Calculated properties

Task: estimate the r²SCAN result for NiS2 [#58].
Answer: electron mass (along b) 1.5 m_e, electron mass (along a) 2.1 m_e and electron mass (along c) 3.5 m_e

Task: estimate the r2SCAN+rVV10 result for GaAuTe2 [#1].
Answer: electron mass (at 17° from [1−1−1]) 0.21 m_e, electron mass (at 14° from b) 0.38 m_e and electron mass (at 19° from [101]) 1.0 m_e

Q: What does r²SCAN give for CrInNa2S4 [#10]?
A: The electron mass (along b) is 0.59 m_e, the electron mass (along [101]) is 1.2 m_e and the electron mass (at 3° from [10−1]) is 4.9 m_e.

Task: estimate the r2SCAN+rVV10 result for MgRbAsI6 [#149].
Answer: electron mass (in the ab plane) 1.8 m_e and electron mass (along c) 1.1 m_e

Task: estimate the r2SCAN+U result for Ba2UPuO6 [I4/m].
Answer: electron mass (in the ab plane) 1.8 m_e and electron mass (along c) 2.2 m_e

Task: estimate the r2SCAN+rVV10 result for C14H28N2O8 [P-1].
Answer: electron mass (at 6° from the normal to the bc plane) 2.2 m_e, electron mass (at 4° from c) 3.0 m_e and electron mass (normal to the ac plane) 21 m_e

Task: estimate the r2SCAN+U result for W2CrYO8 [#13].
Answer: electron mass (at 25° from [101]) 1.2 m_e, electron mass (at 17° from [10−1]) 1.6 m_e and electron mass (along b) 2.0 m_e

Task: estimate the r2SCAN+rVV10 result for C4H8CuN2O4 [#14].
Answer: electron mass (at 19° from c) 14 m_e and electron mass (along b) 19 m_e